DFT results

Compound, System, Method, Remark, "Infrared intensity (per cell, field normal to the surface) [km/mol]"
a-SiO₂ surface at a coverage of 4.1 OH/nm², "band of the O-H stretch of hydrogen-bonded OH bonded to Si (the higher in wavenumber of 2 such; one mode per cell) at the reacting site before the step O-H* + SiH3(NiPr2) → O-SiH3* + HNiPr2, slab model with a cell area of 1.5 nm²", GGA-PBEsol, "not checked against measurements; one small patch, and a learned potential made the glass", 1.4